First-principles data

compound, case, functional, remark, atoms-in-molecules (AIM) charge on C in the ground state [e], spread of the C 1s initial-state shifts across like atoms (highest minus lowest) [eV]
α-cristobalite SiO2(101) surface with 4.9 single silanol groups per nm², "C atom (in C2HO3Ru; bonded to O and Ru; one of 2 alike) of the adsorbed product of the step O-Ru(C5H5)(CO)2* + H2O → O-Ru(OH)(CO)2* + CpH (earlier: RuCpEt(CO)2 binds at O-H and loses Et as C2H6), surface concentration Γ = 0.61 nm⁻²", r²SCAN on r²SCAN+rVV10 geometries, the product may have lower forms, 1.06, 0.28